At the r²SCAN level, AgTi (space group Pmma) shows a longest center-to-vertex distance in the Ag coordination polyhedron of 2.930 Å. At the r²SCAN level, AgNaF₂ (space group P2₁/m) (+1% [100] uniaxial strain) shows a longest center-to-vertex distance in the Ag coordination polyhedron of 2.891 Å and a mean ε_trans of -0.352 %. According to HSE, Ag2CdSiS4 (space group Pmn21) has a longest center-to-vertex distance in the Ag coordination polyhedron of 2.585 Å. According to r²SCAN, CdAg₂GeTe₂Se₂ (space group C2) ((100) plane strained biaxially by +0.75%) has a longest center-to-vertex distance in the Ag coordination polyhedron of 2.784 Å and a perpendicular strain ε_⊥ along the (100) normal of -1.056 %. According to r²SCAN+D3(BJ), AgNCO (space group P2₁/m) (-1.5% [100] uniaxial strain) has a longest center-to-vertex distance in the Ag coordination polyhedron of 2.115 Å and a mean ε_trans of 0.402 %. According to r²SCAN+D3(BJ), AuAgS₂ (space group C2/m) (-1% [100] uniaxial strain) has a longest center-to-vertex distance in the Ag coordination polyhedron of 2.446 Å and a mean ε_trans of 0.247 %. At the HSE level, SnAg₂BaS₂Se₂ (space group C2) ((001) plane strained biaxially by -2%) shows a longest center-to-vertex distance in the Ag coordination polyhedron of 3.223 Å and a perpendicular strain ε_⊥ along the (001) normal of 1.654 %. According to r²SCAN, Ag2ZnSiS4 (space group Pc) (+3% biaxial strain in the (010) plane) has a longest center-to-vertex distance in the Ag coordination polyhedron of 2.780 Å and a perpendicular strain ε_⊥ along the (010) normal of -3.346 %.